Simulation summary

Formula & System & Method & Remark & Result \\
\hline
amorphous oxide with a metal composition of In:Ga:Zn = 2:1:1 & O atom (bonded to 3 In and 1 Zn; 3.42 Å from the defect) at an O vacancy holding one H (charge +1; as H on metal; the missing O was bonded to 4 In; nearest metals In at 2.0 Å, In at 2.3 Å, In at 2.5 Å, In at 2.7 Å and In at 3.6 Å) & LAK on r2SCAN geometries & such values missed their lab check; a learned potential made the glass & ¹⁷O quadrupolar coupling constant C_Q -3.85 MHz \\
amorphous oxide with a metal composition of In:Ga:Zn = 5:1:3 & O atom (bonded to 3 In and 1 Zn; 2.93 Å from the defect) at interstitial H (charge +1; as a hydroxyl; nearest metals Zn at 2.4 Å, In at 2.7 Å, Ga at 2.8 Å, In at 2.8 Å and Zn at 3.0 Å) & r2SCAN meta-GGA & such values missed their lab check; a learned potential made the glass & ¹⁷O quadrupolar coupling constant C_Q 2.69 MHz; EFG asymmetry parameter η 0.68 \\
gallium zinc oxide (amorphous, 1 Ga per 5 Zn) & O atom (bonded to 2 Ga and 2 Zn; 3.99 Å from the defect) at interstitial H (charge -1; as a hydroxyl; nearest metals Ga at 2.4 Å, Zn at 2.5 Å, Zn at 2.5 Å, Zn at 2.6 Å and Zn at 3.0 Å) & HSE06 on r2SCAN geometries & such values missed their lab check; a learned potential made the glass; it may ionize in a larger cell; metals trap two of the electrons, and in HSE06 such forms are almost never as stable as charge +1; includes a lasting rearrangement of the glass & ¹⁷O quadrupolar coupling constant C_Q -2.45 MHz \\
a-InGaZnO$_{4}$ (cooling rate 3 K/ps) & O atom (bonded to 1 In, 1 Ga and 1 Zn at 1.83 to 2.12 Å), defect-free, melt-quenched sample 2 & r2SCAN with semicore states & such values missed their lab check; a learned potential made the glass & ¹⁷O quadrupolar coupling constant C_Q 3.50 MHz \\
amorphous In-Ga oxide (In:Ga = 1:2) & O atom (bonded to 2 In and 2 Ga; 3.89 Å from the defect) at interstitial H (charge -1; as a hydroxyl; nearest metals In at 2.6 Å, In at 2.7 Å, Ga at 2.9 Å, Ga at 3.0 Å and Ga at 3.2 Å) & r2SCAN meta-GGA & such values missed their lab check; a learned potential made the glass; metals trap two of the electrons, and in HSE06 such forms are almost never as stable as charge +1; includes a lasting rearrangement of the glass & ¹⁷O quadrupolar coupling constant C_Q -2.72 MHz; EFG asymmetry parameter η 0.44 \\
amorphous In-Ga-Zn oxide (In:Ga:Zn = 5:1:6) & O atom (bonded to 2 In and 2 Zn; to 2 In and 1 Zn without the defect; 3.62 Å from the defect) at an O vacancy holding one H (charge -1; as H on metal; the missing O was bonded to 1 In, 1 Ga and 2 Zn; nearest metals Zn at 2.0 Å, In at 2.1 Å, Zn at 2.3 Å, Ga at 2.4 Å and Zn at 2.9 Å) & HSE06 on r2SCAN geometries & such values missed their lab check; a learned potential made the glass; it may ionize in a larger cell; metals trap two of the electrons, and in HSE06 such forms are almost never as stable as charge +1 & ¹⁷O quadrupolar coupling constant C_Q -3.40 MHz \\
amorphous oxide with a metal composition of In:Ga:Zn = 4:2:3 & O atom (bonded to 2 In and 1 Ga; 3.33 Å from the defect) at an O vacancy (charge 0; the missing O was bonded to 2 In and 2 Ga; nearest metals Ga at 1.5 Å, Ga at 1.9 Å, In at 2.4 Å, In at 2.5 Å and Zn at 3.5 Å) & r2SCAN meta-GGA & such values missed their lab check; a learned potential made the glass; it may ionize in a larger cell & ¹⁷O quadrupolar coupling constant C_Q 5.24 MHz; EFG asymmetry parameter η 0.28 \\
amorphous oxide with a metal composition of In:Ga:Zn = 3:1:1 & O atom (bonded to 3 In and 1 Ga at 1.89 to 2.44 Å), defect-free, melt-quenched sample 1 & r2SCAN meta-GGA & such values missed their lab check; a learned potential made the glass & ¹⁷O quadrupolar coupling constant C_Q 2.06 MHz; EFG asymmetry parameter η 0.50 \\
amorphous oxide with a metal composition of In:Ga:Zn = 1:1:2 & O atom (bonded to 1 In, 1 Ga and 1 Zn; 3.48 Å from the defect) at an O vacancy (charge +2; the missing O was bonded to 2 In and 2 Zn; nearest metals In at 2.0 Å, Zn at 2.4 Å, In at 2.5 Å, Zn at 3.2 Å and Zn at 3.3 Å) & HSE06 on r2SCAN geometries & such values missed their lab check; a learned potential made the glass; includes a lasting rearrangement of the glass & ¹⁷O quadrupolar coupling constant C_Q 4.80 MHz \\
gallium zinc oxide (amorphous, 1 Ga per 2 Zn) & O atom (bonded to 4 Zn at 1.92 to 2.05 Å), defect-free, melt-quenched sample 1 & r2SCAN with semicore states & such values missed their lab check; a learned potential made the glass; the sign means little, as η is near 1 & ¹⁷O quadrupolar coupling constant C_Q 2.00 MHz \\
amorphous oxide with a metal composition of In:Ga:Zn = 1:1:4 & O atom (bonded to 1 In, 1 Ga and 1 Zn; 3.34 Å from the defect) at an O vacancy holding one H (charge +1; as H on metal; the missing O was bonded to 1 In and 2 Zn; nearest metals Zn at 1.8 Å, In at 2.0 Å, Zn at 3.0 Å, Zn at 3.1 Å and Ga at 3.1 Å) & HSE06 on r2SCAN geometries & such values missed their lab check; a learned potential made the glass & ¹⁷O quadrupolar coupling constant C_Q 4.97 MHz \\
amorphous In2O3 & O atom (bonded to 4 In at 2.12 to 2.27 Å), defect-free, quenched sample 1 & HSE06 on r2SCAN geometries & such values missed their lab check; a learned potential made the glass & ¹⁷O quadrupolar coupling constant C_Q 2.59 MHz \\